Calculated properties

Ta3NbO10 (Pm, monoclinic), biaxially strained by +1% in the (001) plane by PBEsol -> E(ε) − E(0) 2.338 meV atom⁻¹, average in-plane stress (tensile positive) 3.014 GPa
Ga2AlP3 (I-4m2), +0.75% biaxial strain in the (001) plane by GFN1-xTB (tight binding) -> E(ε) − E(0) 0.786 meV atom⁻¹, average in-plane stress (tensile positive) 0.755 GPa
BiSbSeTe2 (Pm), +1.5% shear strain between [010] and [100] by PET-OMAD-S+D3(BJ) (machine-learned potential) -> E(ε) − E(0) 0.472 meV atom⁻¹, shear stress 0.348 GPa
Ga7P3Sb4 (R3m, rhombohedral), uniaxial strain ∥ [0001]: +1% by PET-OMat-S (machine-learned potential) -> E(ε) − E(0) 0.762 meV atom⁻¹, applied uniaxial stress (σ > 0 for tension) 0.969 GPa
FeGa3 (P4_2/mnm, tetragonal), biaxially strained by -1.2% in the (001) plane by PET-OMat-S (machine-learned potential) -> E(ε) − E(0) 2.679 meV atom⁻¹, average in-plane stress (tensile positive) -2.260 GPa
InSb, uniaxial strain ∥ [111]: -0.5% by r2SCAN -> E(ε) − E(0) 0.169 meV atom⁻¹, applied uniaxial stress (σ > 0 for tension) -0.326 GPa
Pb2MnS3 (C2/m, monoclinic), biaxially strained by +1.6% in the (100) plane by MACE-MPA-0 (machine-learned potential) -> E(ε) − E(0) 2.460 meV atom⁻¹, average in-plane stress (tensile positive) 1.063 GPa
CdHgAsI (R3m, rhombohedral), biaxially strained by +2.25% in the (11-20) plane by PBEsol -> E(ε) − E(0) 4.358 meV atom⁻¹, average in-plane stress (tensile positive) 0.955 GPa
AgCdVO4 (Pnma, orthorhombic), uniaxial strain ∥ [001]: -2.4% by SevenNet-0 (machine-learned potential) -> E(ε) − E(0) 1.659 meV atom⁻¹, applied uniaxial stress (σ > 0 for tension) -1.548 GPa
AlB5N5P (Cm, monoclinic), shear strain of +2.25% between the [100] and [010] directions by PBE+D3(BJ) -> E(ε) − E(0) 3.012 meV atom⁻¹, shear stress 3.598 GPa
FeCo3Ni (Cm, monoclinic), (001)-plane biaxial strain: -2.25%, cell clamped out of plane by PBEsol (remark: doubtful) -> E(ε) − E(0) 19.61 meV atom⁻¹
Ti2NbTa2C5 (R3m), -2% uniaxial strain along [1-100] by PET-OMat-S (machine-learned potential) -> E(ε) − E(0) 5.795 meV atom⁻¹, applied uniaxial stress (σ > 0 for tension) -8.560 GPa
Sc2Ge2O7 (Fd-3m, cubic), biaxially strained by +0.8% in the (111) plane by MACE-MPA-0 (machine-learned potential) -> E(ε) − E(0) 1.357 meV atom⁻¹, average in-plane stress (tensile positive) 2.592 GPa
Si5GeN8 (Pm, monoclinic), ε = +3% along [100], all other strain components zero by PBEsol (remark: doubtful) -> E(ε) − E(0) 10.23 meV atom⁻¹
Ni5Ge3 (C2/c), -1% uniaxial strain along [001] by PET-OMAD-S (machine-learned potential) -> E(ε) − E(0) 0.627 meV atom⁻¹, applied uniaxial stress (σ > 0 for tension) -1.624 GPa
cotunnite HfO2 (Pnma), -2.25% biaxial strain in the (100) plane, other dimensions held by PET-MAD-S 1.6 (machine-learned potential) -> E(ε) − E(0) 19.36 meV atom⁻¹, average in-plane stress (tensile positive) -14.99 GPa